Crystal; System; Theory; Remark; Ea(from adsorbed state, 250 °C) in the Arrhenius rate law [eV]; log10 of the forward rate constant from the adsorbed state (s⁻¹) at 250 °C; log10(k_rev/s⁻¹) at 250 °C; log10 of the reaction probability per surface collision at 250 °C
amorphous SiO2 with 4.1×10¹⁴ OH/cm²; "reaction O-H* + Ru(EtCp)2 → O-Ru(EtCp)* + EtCpH (Ru(EtCp)2 = bis(ethylcyclopentadienyl)ruthenium) at a full inhibitor layer of pivalic acid (bound by tBuCOOH + OH* → C5H9O2* + H2O; 2.8 per nm²), 1.45 nm² cell, gas at 10 Pa"; transition-state theory on optB88-vdW//r²SCAN+rVV10; "not checked against measurements; one patch of a glass that a learned potential made; the slab has a lower form; with estimated vibrations"; 3.13; -19.1; 5.9; -29.3